Calculated properties

amorphous La0.6Hf0.4O1.7 on top of InAlAs2 was studied in r²SCAN (remark: a learned potential made the glass; this method failed its lab check), where its dielectric film density equals 7.207 g/cm^3 and its ε∞ of the gate dielectric equals 4.134.